{"formula": "W (110), bare", "case": "MoCl5 adsorbed on a full inhibitor layer of diethyl disulfide (bound by Et2S2 → 2 C2H5S*; 2.7 per nm²), 10 Pa gas pressure, 1.48 nm² cell", "xc": "transition-state theory on rev-vdW-DF2//r2SCAN+rVV10", "remark": "not checked against measurements; the inhibitors move aside, over an unknown barrier; with estimated vibrations", "log10 of the equilibrium fractional coverage by the intact molecule, ignoring reactions (400 °C)": 0.0}
{"formula": "bulk PbZr₀.₅Ti₀.₅O₃ in the tetragonal P4mm phase", "case": "ordered alloy, stress-free", "xc": "r2SCAN+rVV10", "remark": "not checked against measurements", "edge a of its 10-atom cell [Å]": 5.640, "edge b of its 10-atom cell [Å]": 5.640, "edge c of its 10-atom cell [Å]": 4.257}
{"formula": "a-InGaZnO₄ at a low density of 5.53 g/cm³", "case": "Zn atom (bonded to 4 O at 1.88 to 2.13 Å), quenched, defect-free, sample ID 2", "xc": "HSE06 on r2SCAN geometries", "remark": "such values missed their lab check; a learned potential made the glass", "quadrupole coupling C_Q of ⁶⁷Zn [MHz]": 30.0}
{"formula": "hydrogen-terminated Si(001)-2×1 surface with SB steps in the non-rebonded configuration", "case": "reaction GeH2(g) + H* → GeH3* (insertion in a surface bond) at a surface Si atom at a step's edge, 4.73 nm² slab cell", "xc": "r2SCAN+rVV10", "zero-point correction to the activation barrier (from the adsorbed state) [eV]": -0.01, "zero-point correction to the transition-state energy (relative to the separated reactants) [eV]": 0.07, "zero-point correction to the adsorption energy before reaction [eV]": 0.08, "zero-point correction to the reaction energy (from the separated reactants to the product) [eV]": 0.15}
{"formula": "surface reaction H₂O(ads) + Cl(ads) → HCl(ads) + OH(ads) on Rh(111) bearing 6.0 preadsorbed Cl per nm²", "case": "simulation cell of 1.01 nm² in the surface plane", "xc": "rev-vdW-DF2", "remark": "not checked against measurements", "reaction energy (each species adsorbed separately) [eV]": 1.27}
{"formula": "single Si vacancy at the Si-terminated LaSi₂(112) surface (ThSi₂ type)", "case": "ideal surface with the energetically preferred termination", "xc": "r2SCAN", "remark": "not checked against measurements; a lower path may exist; this ideal face wouldn't be stable in equilibrium", "Vineyard attempt frequency (along [-110]) [THz]": 55, "magnitude of the saddle's imaginary frequency (along [-110]) [THz]": 4.4}
{"formula": "low quartz (SiO₂)", "case": "point defect Zn_Si, charge -1, spin 1/2, about C2 symmetry, nucleus: O with 2 Si at 1.60 to 1.62 Å, 2.59 Å from the atom with the most spin, mean of 2 alike", "xc": "DD-PBE0 on HSE06 geometries", "isotropic ¹⁷O hyperfine coupling a [MHz]": -5.04, "axial ¹⁷O hyperfine coupling b (A∥ = a + 2b) [MHz]": -1.64, "quadrupole coupling eQVzz/h of ¹⁷O [MHz]": -5.37, "net spin on the atom (in its Voronoi cell) [electrons]": 0.008}
{"formula": "AlMe2Cl adsorbed on bare cubic TaN(100), distorted", "case": "coverage 0.65 per nm², intact", "xc": "rev-vdW-DF2", "remark": "the thin slab distorts; the surface is metastable, as it has a lower form", "shortest bond from adsorbate Cl to surface Ta [Å]": 2.60}
{"formula": "gaseous NBr⁻", "case": "in loosely held pieces, anion of: nitrogen monobromide", "xc": "ωB97M-V//ωB97X-D3(BJ)", "ground-state spin multiplicity": 4}
{"formula": "the gas-phase reaction AlMe2Cl + H2O → AlMeCl(OH) + CH4", "xc": "ωB97M(2)//PBE0-D3(BJ)", "remark": "not checked against measurements", "reaction enthalpy at 298 K [kJ/mol]": -138.9}
{"formula": "a-Si₃N₄ with an areal density of 4.3 per nm² for NH₂ and 4.3 per nm² for NH", "case": "reaction N-H* + HfCp2Cl2 → N-Hf(C5H5)2Cl* + HCl (HfCp2Cl2 = dichlorobis(cyclopentadienyl)hafnium), 10 Pa gas pressure, 1.16 nm² cell", "xc": "transition-state theory on HSE06-D3(BJ)//r2SCAN+rVV10", "remark": "r2SCAN+rVV10 missed its lab check on sticking probabilities; its edge-sharing tetrahedra may be unusually reactive; one patch of a glass that a learned potential made; the adsorbed and transition states count from slightly different forms of the surface; the adsorbed by-product has given its proton to another atom; the slab has a lower form", "log10 of the net rate per site in s⁻¹, ignoring competing reactions (150 °C)": -2.0, "log10 of the net rate per site in s⁻¹, ignoring competing reactions (250 °C)": -1.4, "log10 of the net rate per site in s⁻¹, ignoring competing reactions (350 °C)": -1.2, "log10 of the net rate per site in s⁻¹, ignoring competing reactions (450 °C)": -1.2}
{"formula": "transformation of HF plus SiF₃(SiH₃) into SiF₄ plus SiH₄ under aqueous conditions", "case": "1 molar in pure water, molecules treated as undissociated, explicit solvent omitted", "xc": "ωB97M-V/SMD//B3LYP-D4", "remark": "checked against only a few measurements; the continuum hydrates HF too weakly", "Gibbs energy of reaction at 25 °C [kJ/mol]": -131.4, "electronic energy of reaction [kJ/mol]": -126.6}
{"formula": "4H-SiC", "sg": "P63mc", "case": "C on Si's site next to F on C's site, 4H polytype, charge +3, on the Si site with 4 C at 1.88 to 1.89 Å and the C site with 4 Si at 1.88 to 1.90 Å, atom: F with 3 Si at 1.93 to 2.30 Å, part of the defect", "xc": "HSE06 ΔSCF on r2SCAN geometries", "remark": "such values missed their lab check, which had only other elements", "core-level F 1s binding-energy shift (relative to F on C's site at charge +1) [eV]": 0.91}
{"formula": "gas-phase reaction Rh(acac)3 → Rh(acac)2(CH3) + CH3C(O)CHCO", "case": "acac: acetylacetonate", "xc": "RPBE//PBE0-D3(BJ)", "remark": "the same calculation in ωB97M-V missed its lab check on main-group barriers; a bond opens before this saddle, over an unknown barrier", "activation enthalpy at 298 K (one step) [kJ/mol]": 224.1}
{"formula": "La on Hf's site in a stack of monoclinic HfO2(010) between W(110) electrodes", "case": "2.6 Å from the electrode's outer plane at interface 1, at a site bonded to 5 O, 9.4×10¹³ per cm²", "xc": "LAK", "remark": "one site in one model; not checked against measurements", "formation energy at the electrode's Fermi level (against double hcp La and hcp Hf) [eV]": 0.25}
{"formula": "hydroxylated anatase TiO₂(001) slab with 4.7 terminally bound OH per nm² of surface", "case": "C atom (in C6H19N2Si, which has no bond to the surface; bonded to 3 H and N; C-N 1.46 Å) of reacted SiMe2(NMe2)2 (turned into C6H19N2Si (with H from the slab, with no bond to the surface)), coverage 0.78 × 10¹⁴ cm⁻²", "xc": "PBEsol ΔSCF on r2SCAN+rVV10 geometries", "remark": "its lab check passed, but had no case like this; the real surface's full reconstruction is left out; other products may be lower", "core-level C 1s binding energy (from the vacuum level of the adsorbate-free surface, calibrated to one measured line) [eV]": 291.04}
{"formula": "CH₃O adlayer on the Si-terminated MoSi₂(112) surface (tetragonal phase)", "case": "simulation cell of 1.24 nm² in the surface plane", "xc": "RPBE//rev-vdW-DF2", "remark": "not checked against measurements; the surface itself rearranges", "mean formation energy per adsorbate (6.5 per nm², against CH4(g), H2O(g) and H2(g)) [eV]": 0.63, "mean formation energy per adsorbate (7.3 per nm², against CH4(g), H2O(g) and H2(g)) [eV]": 0.75, "mean formation energy per adsorbate (9.7 per nm², against CH4(g), H2O(g) and H2(g)) [eV]": 1.08}
{"formula": "wet-etch step in which H₃PO₄ in water breaks the Ge-O bond of the GeO₂ cluster model GeF₃-OGe(OH)₃", "case": "microsolvated by 3 extra waters, 1 mol/L etchant, associative route", "xc": "r2SCAN-D4/SMD//B3LYP-D4", "remark": "this method missed its lab check; no saddle was found, so a constrained structure stands in for it; in ωB97M-V/SMD it lies below a neighboring minimum, so is no barrier from that side", "Gibbs energy of the first transition state relative to the separated reactants (Ge-O forms and H transfer, 25 °C) [kJ/mol]": 7.3}
{"formula": "amorphous In-Ga-Zn oxide (In:Ga:Zn = 5:1:3)", "case": "O atom (bonded to 2 In and 1 Ga; 2.87 Å from the defect) at an O vacancy holding two H (charge 0; as two H on metals; the missing O was bonded to 2 In and 1 Zn; nearest metals In at 2.1 Å, In at 2.1 Å, Zn at 2.2 Å, In at 3.2 Å and Zn at 3.2 Å)", "xc": "r2SCAN", "remark": "not checked against measurements; a learned potential made the glass; with the core hole its sign may differ", "initial-state O 1s binding-energy shift (relative to its element's mean in the defect-free film) [eV]": 0.35, "initial-state O 1s binding-energy shift (relative to the same atom without the defect) [eV]": 0.10}
{"formula": "orthorhombic (Pca2_1) HfO₂(001) ferroelectric capacitor with Ir(111) electrodes at zero bias", "case": "thickness 8 cation planes, fcc-Ir strained in plane to the ferroelectric, atomically sharp interfaces, monodomain, polarization with respect to the cubic fluorite phase", "xc": "LDA on r2SCAN+rVV10 geometries", "remark": "not checked against measurements; the electrode is strained by up to 6.4%", "out-of-plane electric field in the film (negative if it opposes the polarization) [MV/cm]": 0.2}
{"formula": "a shorted capacitor of polar (Pca21) Hf0.5Zr0.5O2 (001) between Mo(110) electrodes", "case": "8 cation planes thick, ordered alloy, bcc Mo strained to fit the film, abrupt single-domain model, polarization counted from cubic fluorite, with W in place of all the outermost cations and 1 O added for each outermost cation at its top interface", "xc": "r2SCAN+rVV10", "remark": "not checked against measurements; such voltages were far off in lab checks, mostly with the wrong sign", "built-in voltage (top electron barrier minus bottom, at zero displacement field) [V]": 0.31}
{"formula": "gas-phase oxidative addition MoCp(CO)(NO) + CH4 → MoH(CH3)Cp(CO)(NO)", "xc": "PW6B95-D3(BJ)//ωB97X-D3(BJ) (ωB97X-V for some structures)", "remark": "the same calculation in ωB97M-V missed its lab check on transition metals' reaction enthalpies", "reaction enthalpy at 298 K [kJ/mol]": -25.0}
{"formula": "bare (111)-oriented aluminum surface", "case": "F atom (in F5Mo; bonded to Mo, and to Al of the surface; one of 4 alike) of the adsorbed product of the step MoF6 → MoF5* + F*, coverage 0.91 × 10¹⁴ cm⁻²", "xc": "RPBE ΔSCF on r2SCAN+rVV10 geometries", "remark": "not checked against measurements; the product may have lower forms", "core-level F 1s binding-energy shift (relative to F bonded to Mo in gaseous MoF6, after adding the adsorbate-free surface's work function) [eV]": -3.69}
{"formula": "gas-phase electron–GeHF₂ collision process yielding the GeHF⁺ fragment ion, a neutral F atom and 2 free electrons", "xc": "PBE0-D3(BJ)//ωB97X-D3(BJ)", "remark": "not checked against measurements", "thermochemical threshold energy at 0 K [eV]": 13.48}